DFT results

a parallel bilayer of CdI2-type PbCl2 on InSe in AbbA CaB stacking (site letters run upward, cations lowercase and anions uppercase, layers constrained to equal in-plane lattice constants) was studied in rev-vdW-DF2 (remark: not checked against measurements), where its electrostatic potential step (vacuum above minus below) equals 21.0 mV, its interlayer shear mode of rigid layers equals 15.0 cm-1 and its interlayer breathing mode of rigid layers equals 23.8 cm-1.